First-principles data

Calculations on Hf$_{2}$TaS$_{4}$Se$_{2}$ in P$\bar{3}$m1, trigonal with r2SCAN+D3(BJ) yield a density of electronic states g(E) within roughly 0.4 eV on either side of the Fermi level of 0.283 states/eV per atom.
With DFT (r2SCAN), we obtain for CaMg3Cu3 in P63/m a V/N of 19.3 A^3/atom.